IrO₃Sr (C2/c) was studied in r²SCAN, where its principal component of the electric field gradient at the strontium site equals 5.31 ×10²¹ V/m², its asymmetry parameter η of the Sr EFG tensor equals 0.25, its abs(CQ) for Sr equals 39.2 MHz and its highest pure quadrupole resonance frequency of strontium equals 6.50 MHz. Within r2SCAN+rVV10, PdTe₄V (Cm) is found to have a principal component of the electric field gradient at the palladium site of 0.74 ×10²¹ V/m², an asymmetry parameter η of the Pd EFG tensor of 0.82, an abs(CQ) for Pd of 11.8 MHz, a highest pure quadrupole resonance frequency of palladium of 3.20 MHz, a principal component of the electric field gradient at the vanadium site of 2.92 ×10²¹ V/m² and an asymmetry parameter η of the V EFG tensor of 0.13.